DFT results

Co1 Ir2 Ni1 [I$\bar{4}$m2, #119]
functional: r2SCAN meta-GGA
remark: without LO-TO splitting
highest zone-center phonon: 254 cm-1

Cu3AsTe4 [I-42m], neutral C interstitial, 32-atom cell
functional: DFT (PBEsol)
density of states within about 0.4 eV of the Fermi level: 0.424 states/eV per atom

Al1 Ge4 Pb2 Sn1 Ti8 [C2/m, #12]
functional: DFT (PBEsol)
theoretical band gap: 0.00 eV

NbRh2Al [P4/mmm]
functional: PET-OMat-S (machine-learned potential)
bulk modulus: 205 GPa